Relaxed structures from a DFT study of the etch step (*Si)2(*SiF)SiF + CF3(g) → (*Si)2SiF(CF3) + *SiF• (CF3• breaking the Si-Si dimer bond) on Si(100)-(2×1), with one F on each dimer atom

They can include metastable forms, forms that only their symmetry keeps from distorting, and reference structures, such as a clean host or a free molecule. Many lattices were held, and may come from another functional. Learned potentials proposed many of the starting structures, and made any amorphous part.

A slab (1 C, 11 F, 16 H and 56 Si atoms, net moment 1 μB), relaxed in r2SCAN+rVV10 with the first 32 atoms held:
84
Lattice="10.8715 0 0 0 10.8715 0 0 0 27.5" pbc="T T F"
H 0.806 0.806 6.004
H 6.24 0.804 6
H 1.912 1.912 6.004
H 7.35 1.914 6
H 3.523 3.523 6.004
H 8.957 3.522 6
H 4.63 4.63 6.004
H 10.068 4.632 6
H 0.804 6.24 6
H 6.241 6.241 6.004
H 1.914 7.35 6
H 7.348 7.348 6.004
H 3.522 8.957 6
H 8.959 8.959 6.004
H 4.632 10.068 6
H 10.066 10.066 6.004
Si 0 0 6.927
Si 5.436 0 6.927
Si 2.718 2.718 6.927
Si 8.154 2.718 6.927
Si 0 5.436 6.927
Si 5.436 5.436 6.927
Si 2.718 8.154 6.927
Si 8.154 8.154 6.927
Si 4.077 1.359 8.286
Si 9.513 1.359 8.286
Si 1.359 4.077 8.286
Si 6.795 4.077 8.286
Si 4.077 6.795 8.286
Si 9.513 6.795 8.286
Si 1.359 9.513 8.286
Si 6.795 9.513 8.286
Si 8.135 0.018 9.644
Si 5.457 2.697 9.642
Si 10.862 2.735 9.636
Si 8.163 5.423 9.639
Si 2.695 5.459 9.645
Si 0.02 8.134 9.646
Si 5.419 8.164 9.637
Si 2.733 10.86 9.64
Si 1.367 1.37 10.943
Si 4.077 4.077 10.926
Si 6.782 6.787 10.946
Si 9.512 9.511 10.935
Si 9.517 4.083 11.035
Si 4.07 9.504 11.04
Si 6.794 1.358 11.069
Si 1.358 6.795 11.079
Si 0.008 0 12.258
Si 2.737 2.732 12.274
Si 5.42 5.416 12.277
Si 8.151 8.146 12.261
Si 8.181 2.725 12.427
Si 5.426 10.844 12.43
Si 10.852 5.429 12.45
Si 2.725 8.166 12.457
Si 9.568 1.309 13.712
Si 4.007 1.366 13.703
Si 1.388 4.001 13.718
Si 6.791 4.146 13.703
Si 4.147 6.752 13.732
Si 9.459 6.857 13.74
Si 6.838 9.453 13.717
Si 1.296 9.566 13.738
Si 2.203 0.497 14.946
Si 0.487 2.207 14.946
Si 5.186 2.969 14.898
Si 7.658 5.948 14.949
Si 10.345 8.681 14.938
Si 8.636 10.386 14.904
Si 2.626 5.508 15.014
Si 5.944 7.659 14.951
F 1.528 6.619 15.451
F 5.731 2.422 16.298
F 2.61 0.113 16.447
F 0.081 2.621 16.439
F 8.037 5.539 16.45
F 5.541 8.062 16.449
F 8.245 10.781 16.407
F 10.639 8.389 16.483
C 3.205 4.873 16.773
F 3.02 3.533 16.933
F 4.523 5.11 17.009
F 2.515 5.48 17.744

A slab (1 C, 11 F, 16 H and 56 Si atoms, net moment 1 μB), relaxed in r2SCAN+rVV10 with the first 32 atoms held:
84
Lattice="10.8715 0 0 0 10.8715 0 0 0 27.5" pbc="T T F"
H 0.806 0.806 6.004
H 6.24 0.804 6
H 1.912 1.912 6.004
H 7.35 1.914 6
H 3.523 3.523 6.004
H 8.957 3.522 6
H 4.63 4.63 6.004
H 10.068 4.632 6
H 0.804 6.24 6
H 6.241 6.241 6.004
H 1.914 7.35 6
H 7.348 7.348 6.004
H 3.522 8.957 6
H 8.959 8.959 6.004
H 4.632 10.068 6
H 10.066 10.066 6.004
Si 0 0 6.927
Si 5.436 0 6.927
Si 2.718 2.718 6.927
Si 8.154 2.718 6.927
Si 0 5.436 6.927
Si 5.436 5.436 6.927
Si 2.718 8.154 6.927
Si 8.154 8.154 6.927
Si 4.077 1.359 8.286
Si 9.513 1.359 8.286
Si 1.359 4.077 8.286
Si 6.795 4.077 8.286
Si 4.077 6.795 8.286
Si 9.513 6.795 8.286
Si 1.359 9.513 8.286
Si 6.795 9.513 8.286
Si 8.133 0.019 9.641
Si 5.454 2.698 9.641
Si 10.852 2.738 9.641
Si 8.175 5.416 9.64
Si 2.698 5.456 9.641
Si 0.02 8.132 9.64
Si 5.416 8.174 9.641
Si 2.738 10.853 9.641
Si 1.36 1.361 10.927
Si 4.075 4.076 10.927
Si 6.798 6.795 10.924
Si 9.511 9.509 10.924
Si 6.793 1.359 11.066
Si 9.513 4.077 11.067
Si 1.358 6.793 11.067
Si 4.077 9.514 11.066
Si 5.44 5.434 12.245
Si 0.001 10.867 12.245
Si 2.713 2.722 12.257
Si 8.153 8.154 12.254
Si 5.435 0.001 12.458
Si 8.152 2.718 12.455
Si 0 5.435 12.462
Si 2.717 8.154 12.455
Si 9.568 1.297 13.709
Si 4.018 1.417 13.721
Si 1.412 4.022 13.735
Si 6.738 4.133 13.722
Si 4.138 6.738 13.709
Si 9.455 6.851 13.724
Si 6.849 9.457 13.724
Si 1.302 9.568 13.721
Si 2.215 0.502 14.923
Si 0.493 2.206 14.921
Si 4.931 3.221 14.925
Si 3.226 4.942 14.921
Si 7.649 5.938 14.925
Si 5.936 7.649 14.923
Si 10.368 8.657 14.925
Si 8.657 10.37 14.922
F 2.617 0.103 16.423
F 0.056 2.578 16.419
F 5.33 2.82 16.425
F 2.85 5.382 16.418
F 8.038 5.547 16.431
F 5.54 8.036 16.427
F 10.759 8.269 16.43
F 8.27 10.767 16.427
C 2.3 3.13 18.212
F 1.38 4.024 18.51
F 1.969 1.932 18.653
F 3.489 3.496 18.654

A slab (1 C, 11 F, 16 H and 56 Si atoms, net moment 1 μB), relaxed in r2SCAN+rVV10 with the first 32 atoms held:
84
Lattice="10.8715 0 0 0 10.8715 0 0 0 27.5" pbc="T T F"
H 0.806 0.806 6.004
H 6.24 0.804 6
H 1.912 1.912 6.004
H 7.35 1.914 6
H 3.523 3.523 6.004
H 8.957 3.522 6
H 4.63 4.63 6.004
H 10.068 4.632 6
H 0.804 6.24 6
H 6.241 6.241 6.004
H 1.914 7.35 6
H 7.348 7.348 6.004
H 3.522 8.957 6
H 8.959 8.959 6.004
H 4.632 10.068 6
H 10.066 10.066 6.004
Si 0 0 6.927
Si 5.436 0 6.927
Si 2.718 2.718 6.927
Si 8.154 2.718 6.927
Si 0 5.436 6.927
Si 5.436 5.436 6.927
Si 2.718 8.154 6.927
Si 8.154 8.154 6.927
Si 4.077 1.359 8.286
Si 9.513 1.359 8.286
Si 1.359 4.077 8.286
Si 6.795 4.077 8.286
Si 4.077 6.795 8.286
Si 9.513 6.795 8.286
Si 1.359 9.513 8.286
Si 6.795 9.513 8.286
Si 8.134 0.02 9.641
Si 5.455 2.698 9.641
Si 10.852 2.738 9.642
Si 8.175 5.415 9.641
Si 2.698 5.455 9.641
Si 0.02 8.133 9.641
Si 5.416 8.174 9.641
Si 2.738 10.853 9.641
Si 1.359 1.361 10.927
Si 4.075 4.076 10.926
Si 6.798 6.796 10.924
Si 9.511 9.511 10.926
Si 6.795 1.359 11.066
Si 9.513 4.077 11.068
Si 1.358 6.793 11.067
Si 4.077 9.514 11.066
Si 5.44 5.434 12.246
Si 0 10.87 12.249
Si 2.716 2.721 12.256
Si 8.154 8.153 12.254
Si 5.436 0.001 12.457
Si 8.153 2.718 12.458
Si 0 5.434 12.461
Si 2.718 8.154 12.453
Si 9.569 1.3 13.719
Si 4.02 1.417 13.722
Si 1.414 4.021 13.731
Si 6.737 4.133 13.722
Si 4.138 6.738 13.71
Si 9.456 6.85 13.724
Si 6.85 9.457 13.723
Si 1.302 9.567 13.719
Si 2.217 0.498 14.921
Si 0.503 2.208 14.925
Si 4.929 3.222 14.927
Si 3.223 4.943 14.921
Si 7.649 5.938 14.925
Si 5.937 7.649 14.923
Si 10.369 8.656 14.924
Si 8.657 10.368 14.924
F 2.616 0.094 16.42
F 0.097 2.586 16.431
F 5.327 2.822 16.428
F 2.837 5.382 16.416
F 8.038 5.548 16.431
F 5.541 8.038 16.427
F 10.761 8.267 16.43
F 8.268 10.761 16.429
C 2.478 3.129 18.269
F 1.486 3.934 18.592
F 2.255 1.896 18.68
F 3.633 3.586 18.714

A slab (1 C, 11 F, 16 H and 56 Si atoms, net moment 1 μB), relaxed in r2SCAN+rVV10 with the first 32 atoms held:
84
Lattice="10.8715 0 0 0 10.8715 0 0 0 27.5" pbc="T T F"
H 0.806 0.806 6.004
H 6.24 0.804 6
H 1.912 1.912 6.004
H 7.35 1.914 6
H 3.523 3.523 6.004
H 8.958 3.522 6
H 4.63 4.63 6.004
H 10.068 4.632 6
H 0.804 6.24 6
H 6.241 6.241 6.004
H 7.348 7.348 6.004
H 1.914 7.35 6
H 3.522 8.958 6
H 8.959 8.959 6.004
H 4.632 10.068 6
H 10.066 10.066 6.004
Si 0 0 6.927
Si 5.436 0 6.927
Si 2.718 2.718 6.927
Si 8.154 2.718 6.927
Si 0 5.436 6.927
Si 5.436 5.436 6.927
Si 2.718 8.154 6.927
Si 8.154 8.154 6.927
Si 4.077 1.359 8.286
Si 9.513 1.359 8.286
Si 1.359 4.077 8.286
Si 6.795 4.077 8.286
Si 4.077 6.795 8.286
Si 9.513 6.795 8.286
Si 1.359 9.513 8.286
Si 6.795 9.513 8.286
Si 8.134 0.02 9.645
Si 5.457 2.697 9.643
Si 10.862 2.736 9.636
Si 8.164 5.423 9.638
Si 2.695 5.459 9.645
Si 0.02 8.134 9.646
Si 5.419 8.165 9.635
Si 2.732 10.862 9.639
Si 1.368 1.373 10.944
Si 4.076 4.077 10.927
Si 6.782 6.787 10.943
Si 9.512 9.512 10.934
Si 9.52 4.084 11.034
Si 4.071 9.507 11.035
Si 6.794 1.361 11.071
Si 1.359 6.796 11.078
Si 0.007 0.004 12.257
Si 2.737 2.734 12.278
Si 5.421 5.416 12.276
Si 8.15 8.147 12.259
Si 8.181 2.731 12.429
Si 5.424 10.847 12.43
Si 10.854 5.429 12.451
Si 2.726 8.172 12.451
Si 9.57 1.314 13.712
Si 4.008 1.367 13.706
Si 1.393 4.006 13.725
Si 6.788 4.146 13.704
Si 4.15 6.76 13.724
Si 9.458 6.859 13.737
Si 6.839 9.456 13.713
Si 1.295 9.567 13.735
Si 2.203 0.497 14.945
Si 0.49 2.209 14.947
Si 5.19 2.965 14.906
Si 7.658 5.949 14.945
Si 5.946 7.662 14.948
Si 10.342 8.685 14.935
Si 8.634 10.392 14.902
Si 2.626 5.529 15.009
F 1.519 6.637 15.427
F 5.744 2.413 16.3
F 2.61 0.112 16.445
F 0.084 2.615 16.443
F 8.042 5.539 16.445
F 5.539 8.067 16.444
F 8.242 10.784 16.406
F 10.634 8.393 16.481
C 3.22 4.936 16.777
F 3.013 3.607 16.982
F 4.547 5.154 16.985
F 2.561 5.588 17.742

A slab (1 C, 11 F, 16 H and 56 Si atoms, net moment 1 μB), relaxed in r2SCAN+rVV10 with the first 32 atoms held:
84
Lattice="10.8715 0 0 0 10.8715 0 0 0 27.5" pbc="T T F"
H 0.806 0.806 6.004
H 6.24 0.804 6
H 1.912 1.912 6.004
H 7.35 1.914 6
H 3.523 3.523 6.004
H 8.957 3.522 6
H 4.63 4.63 6.004
H 10.068 4.632 6
H 0.804 6.24 6
H 6.241 6.241 6.004
H 1.914 7.35 6
H 7.348 7.348 6.004
H 3.522 8.957 6
H 8.959 8.959 6.004
H 4.632 10.068 6
H 10.066 10.066 6.004
Si 0 0 6.927
Si 5.436 0 6.927
Si 2.718 2.718 6.927
Si 8.154 2.718 6.927
Si 0 5.436 6.927
Si 5.436 5.436 6.927
Si 2.718 8.154 6.927
Si 8.154 8.154 6.927
Si 4.077 1.359 8.286
Si 9.513 1.359 8.286
Si 1.359 4.077 8.286
Si 6.795 4.077 8.286
Si 4.077 6.795 8.286
Si 9.513 6.795 8.286
Si 1.359 9.513 8.286
Si 6.795 9.513 8.286
Si 8.134 0.019 9.646
Si 5.456 2.698 9.644
Si 10.862 2.732 9.639
Si 8.164 5.421 9.634
Si 2.696 5.457 9.643
Si 0.02 8.134 9.646
Si 5.422 8.164 9.639
Si 2.734 10.861 9.634
Si 1.372 1.367 10.944
Si 4.075 4.077 10.928
Si 6.787 6.782 10.944
Si 9.512 9.511 10.936
Si 9.509 4.076 11.034
Si 4.078 9.517 11.034
Si 6.794 1.36 11.072
Si 1.359 6.795 11.074
Si 0.005 0.005 12.259
Si 2.733 2.735 12.277
Si 5.417 5.421 12.277
Si 8.149 8.149 12.262
Si 8.171 2.73 12.44
Si 10.846 5.429 12.436
Si 2.725 8.181 12.436
Si 5.424 10.855 12.44
Si 9.565 1.307 13.726
Si 4.007 1.386 13.719
Si 1.372 4.008 13.708
Si 6.768 4.148 13.718
Si 4.146 6.785 13.708
Si 9.461 6.847 13.728
Si 6.848 9.461 13.726
Si 1.306 9.566 13.726
Si 2.208 0.491 14.946
Si 0.493 2.205 14.945
Si 2.903 5.253 14.905
Si 7.663 5.946 14.946
Si 5.949 7.662 14.945
Si 10.362 8.665 14.913
Si 8.661 10.366 14.92
Si 5.503 2.651 15.007
F 6.565 1.589 15.57
F 4.855 3.3 16.312
F 2.62 0.1 16.444
F 0.108 2.607 16.447
F 8.053 5.533 16.444
F 5.547 8.045 16.447
F 10.684 8.346 16.448
F 8.366 10.661 16.465
C 2.218 5.925 16.6
F 0.881 5.724 16.693
F 2.434 7.256 16.719
F 2.781 5.335 17.667

A slab (1 C, 11 F, 16 H and 56 Si atoms, net moment 1 μB), relaxed in r2SCAN+rVV10 with the first 32 atoms held:
84
Lattice="10.8715 0 0 0 10.8715 0 0 0 27.5" pbc="T T F"
H 0.806 0.806 6.004
H 6.24 0.804 6
H 1.912 1.912 6.004
H 7.35 1.914 6
H 3.523 3.523 6.004
H 8.957 3.522 6
H 4.63 4.63 6.004
H 10.068 4.632 6
H 0.804 6.24 6
H 6.241 6.241 6.004
H 1.914 7.35 6
H 7.348 7.348 6.004
H 3.522 8.957 6
H 8.959 8.959 6.004
H 4.632 10.068 6
H 10.066 10.066 6.004
Si 0 0 6.927
Si 5.436 0 6.927
Si 2.718 2.718 6.927
Si 8.154 2.718 6.927
Si 0 5.436 6.927
Si 5.436 5.436 6.927
Si 2.718 8.154 6.927
Si 8.154 8.154 6.927
Si 4.077 1.359 8.286
Si 9.513 1.359 8.286
Si 1.359 4.077 8.286
Si 6.795 4.077 8.286
Si 4.077 6.795 8.286
Si 9.513 6.795 8.286
Si 1.359 9.513 8.286
Si 6.795 9.513 8.286
Si 8.132 0.021 9.645
Si 5.452 2.701 9.648
Si 10.863 2.731 9.638
Si 8.167 5.419 9.634
Si 2.697 5.456 9.645
Si 0.02 8.133 9.644
Si 5.423 8.162 9.637
Si 2.735 10.859 9.634
Si 1.374 1.365 10.94
Si 4.072 4.081 10.94
Si 6.789 6.78 10.94
Si 9.512 9.511 10.93
Si 9.512 4.074 11.035
Si 4.08 9.513 11.034
Si 6.792 1.362 11.074
Si 1.36 6.794 11.074
Si 0.003 0.005 12.252
Si 2.723 2.734 12.283
Si 5.419 5.431 12.282
Si 8.148 8.15 12.254
Si 8.169 2.733 12.442
Si 10.847 5.429 12.438
Si 2.725 8.179 12.438
Si 5.421 10.856 12.441
Si 9.564 1.302 13.72
Si 4.002 1.387 13.723
Si 1.362 4.007 13.724
Si 6.765 4.151 13.723
Si 4.149 6.794 13.722
Si 9.455 6.847 13.72
Si 6.852 9.462 13.721
Si 1.305 9.57 13.719
Si 2.202 0.491 14.95
Si 3.001 5.156 14.87
Si 10.368 8.656 14.905
Si 8.666 10.36 14.921
Si 0.482 2.199 14.953
Si 5.512 2.64 15.007
Si 7.661 5.951 14.951
Si 5.955 7.673 14.954
F 6.589 1.566 15.525
F 2.608 0.091 16.447
F 0.055 2.581 16.447
F 4.904 3.246 16.351
F 8.059 5.544 16.448
F 5.571 8.1 16.447
F 10.72 8.305 16.428
F 8.373 10.653 16.466
C 2.724 5.443 16.77
F 1.794 6.397 17.005
F 2.302 4.319 17.381
F 3.86 5.838 17.377

A slab (1 C, 11 F, 16 H and 56 Si atoms, net moment 1 μB), relaxed in r2SCAN+rVV10 with the first 32 atoms held:
84
Lattice="10.8715 0 0 0 10.8715 0 0 0 27.5" pbc="T T F"
H 0.806 0.806 6.004
H 6.24 0.804 6
H 1.912 1.912 6.004
H 7.35 1.914 6
H 3.523 3.523 6.004
H 8.957 3.522 6
H 4.63 4.63 6.004
H 10.068 4.632 6
H 0.804 6.24 6
H 6.241 6.241 6.004
H 1.914 7.35 6
H 7.348 7.348 6.004
H 3.522 8.957 6
H 8.959 8.959 6.004
H 4.632 10.068 6
H 10.066 10.066 6.004
Si 0 0 6.927
Si 5.436 0 6.927
Si 2.718 2.718 6.927
Si 8.154 2.718 6.927
Si 0 5.436 6.927
Si 5.436 5.436 6.927
Si 2.718 8.154 6.927
Si 8.154 8.154 6.927
Si 4.077 1.359 8.286
Si 9.513 1.359 8.286
Si 1.359 4.077 8.286
Si 6.795 4.077 8.286
Si 4.077 6.795 8.286
Si 9.513 6.795 8.286
Si 1.359 9.513 8.286
Si 6.795 9.513 8.286
Si 8.136 0.018 9.644
Si 5.457 2.696 9.641
Si 10.861 2.735 9.637
Si 8.164 5.422 9.638
Si 2.695 5.458 9.644
Si 0.02 8.133 9.646
Si 5.419 8.165 9.636
Si 2.732 10.861 9.639
Si 1.367 1.371 10.944
Si 4.077 4.077 10.925
Si 6.784 6.788 10.943
Si 9.513 9.511 10.935
Si 9.519 4.084 11.036
Si 4.07 9.507 11.037
Si 6.795 1.359 11.068
Si 1.359 6.795 11.078
Si 0.009 0.001 12.258
Si 2.738 2.733 12.274
Si 5.422 5.417 12.273
Si 8.152 8.146 12.26
Si 8.182 2.725 12.428
Si 5.429 10.844 12.429
Si 10.855 5.428 12.452
Si 2.726 8.169 12.453
Si 9.571 1.311 13.713
Si 4.008 1.365 13.702
Si 1.394 4.003 13.723
Si 6.791 4.147 13.7
Si 4.151 6.758 13.723
Si 9.46 6.857 13.739
Si 6.842 9.455 13.715
Si 1.296 9.565 13.737
Si 2.205 0.494 14.945
Si 0.491 2.206 14.947
Si 5.19 2.968 14.898
Si 7.659 5.948 14.946
Si 5.947 7.661 14.948
Si 10.344 8.682 14.938
Si 8.637 10.389 14.904
Si 2.629 5.523 15.009
F 1.524 6.631 15.433
F 5.742 2.419 16.294
F 2.614 0.113 16.446
F 0.091 2.613 16.444
F 8.04 5.535 16.446
F 5.541 8.062 16.445
F 8.244 10.785 16.407
F 10.639 8.389 16.483
C 3.227 4.921 16.772
F 3.032 3.586 16.962
F 4.553 5.146 16.981
F 2.564 5.554 17.744
